Calculations on In at the coincidence interface of Cu(111) with two sheets of graphene (a single solute atom per 0.66 nm², 12:13 in-plane cell ratio, misoriented by 16.1°, graphene strained -1.5%/-1.5%) with r2SCAN+rVV10 (remark: not checked against measurements; an idealized interface, with no sites tried inside the graphene) yield a free-surface segregation energy from a substitutional site in bulk Cu (negative if bound) (solute on the graphene fracture surface) of 1.59 eV.
With r²SCAN, we obtain for Ni-doped Σ11 (332)[1-10] symmetric tilt grain boundary in fcc Cu (1.20 nm² per solute atom) (remark: not checked against measurements) an E_seg^FS (substitutional site in bulk Cu → most stable site on either fracture surface, negative = bound) of 0.01 eV.